{"formula": "unsupported 5-cation-layer Hf0.5Zr0.5O2 (111) slab cleaved from the monoclinic P21/c phase", "case": "Hf and Zr in alternate planes, with 1 NH3 taken up on each face per 49 Å² cell", "xc": "LDA on r²SCAN+rVV10 geometries", "remark": "not checked against measurements", "surface energy per unit area (mean of both faces, relative to the crystal and free NH3 at 0 K) [J/m2]": 0.98, "E_form from bulk monoclinic P21/c and free molecular NH3 at 0 K [meV per cation]": 299.7, "average adsorption energy E_ads per NH3 molecule, referenced to the clean slab (negative if favourable) [eV]": -1.829}